{"formula": "(110)-oriented ordered Hg0.5Zn0.5O surface", "sg": "No. 122", "case": "d_slab = 5.3 Å", "xc": "HSE06", "calculated band gap Eg [eV]": 2.91}
{"formula": "SrZnSb2", "sg": "I4/mmm", "case": "(100) surface, 4.4 Å film", "xc": "HISS", "calculated band gap Eg [eV]": 1.00}
{"formula": "Cu2BeGeSe3Te", "sg": "Cm", "xc": "PBEsol", "calculated band gap Eg [eV]": 0.00}
{"formula": "Mg2NiO3", "sg": "No. 164", "xc": "MS-PBEl", "calculated band gap Eg [eV]": 2.59}
{"formula": "CoNi4Cu3", "sg": "No. 1", "xc": "r2SCAN", "calculated band gap Eg [eV]": 0.00}
{"formula": "LaSn", "sg": "No. 11", "xc": "vdW-DF3-opt1", "calculated band gap Eg [eV]": 0.00}
{"formula": "(10-11)-oriented Ta6Al7 surface", "sg": "No. 166", "case": "d_slab = 8.7 Å", "xc": "HSE06", "calculated band gap Eg [eV]": 0.00}
{"formula": "TeP2O6Cl2", "sg": "No. 147", "xc": "DD-PBE0", "calculated band gap Eg [eV]": 6.37}
{"formula": "CaYPt2", "sg": "P4/mmm", "case": "(110) surface, 7.3 Å film", "xc": "HISS+SOC", "calculated band gap Eg [eV]": 0.00}
{"formula": "(010)-oriented Mg3Se2Te surface", "sg": "No. 9", "case": "d_slab = 19.4 Å", "xc": "LDA", "calculated band gap Eg [eV]": 2.25}
{"formula": "Ag3Te2", "sg": "P-421m", "xc": "AM05", "calculated band gap Eg [eV]": 0.00}
{"formula": "Y5ZrN6", "sg": "No. 12", "xc": "r2SCAN+SOC", "calculated band gap Eg [eV]": 0.00}